Simulation summary

Compound & Case & Method & Remark & Intrinsic coercive field from the path's steepest slope (forward) [MV/cm] & Intrinsic coercive field from the path's steepest slope (backward) [MV/cm] \\
\hline
polar Pca2₁ phase of HfO$_2$ with 6.25 cat.% V and N on 3.12% of anion sites & stress-free, one quasi-random Hf30V2O62N2 cell, uniform polarization reversal through the tetragonal structure & r2SCAN+rVV10 & this method missed its lab check; real films switch at far lower fields & 13.0 & 20.9 \\